Ga$_{2}$BaB$_{2}$O$_{7}$ (space group Cmcm) / HSE06 / E$_{form}$ -2.46 eV atom⁻¹
BaLiP (space group P-6m2) / PBE / E$_{form}$ -0.92 eV atom⁻¹
Ta$_{2}$Hf$_{2}$La$_{2}$N$_{5}$ (space group R-3m) / r2SCAN / E$_{form}$ -1.41 eV atom⁻¹
RuBaCl$_{6}$ (space group R-3m) / r2SCAN+rVV10 / E$_{form}$ -1.61 eV atom⁻¹
NH$_{2}$Se$_{2}$Br$_{2}$ (space group P-1) / r2SCAN+D4 / E$_{form}$ -0.12 eV atom⁻¹
Mg$_{2}$Ag$_{3}$F$_{7}$ (space group I4/mmm) / r2SCAN / E$_{form}$ -2.50 eV atom⁻¹
pyrochlore FeF$_{3}$ / PBE+U / E$_{form}$ -2.63 eV atom⁻¹ [experiment: FeF3 (R-3c): formation enthalpy = -1039 kJ/mol]
TlOCN (space group Ima2) / PBE / E$_{form}$ -0.48 eV atom⁻¹